Calculated properties

Crystal	Space group	System	Method	Remark	Result
In2Ga2PAs3	P-4m2	Be substituting for Ga, 1 in 8	HSE06	doubtful: it includes the strain energy of another functional's geometry	ΔE_sub 1.17 eV
intermetallic Cu6Zn5Al	Cmmm, no. 65	-	SOGGA	-	density of states within about 0.4 eV of the Fermi energy 0.233 states/eV per atom
Mo2SSe2Te	-	neutral Se vacancy (site 1 of 2) in a sheet, 36-atom cell	PBEsol	doubtful	EA 3.85 eV
intermetallic Mn2Bi3(10-11) slab	R-3c, no. 167	8.5 Å film	HSE06	-	magnetic moment per atom 1.65 μB per atom